Calculated properties

formula  symmetry  system  method  remark  surface energy (at mid-range chemical potentials) [J/m2]
PtAl₂  Fm3̄m, no. 225  (210) face, outer planes as cut: Pt/Al2/Pt/Al2 at depths of 0.0/0.7/1.3/2.0 Å  optB88-vdW//rev-vdW-DF2  not checked against measurements  1.77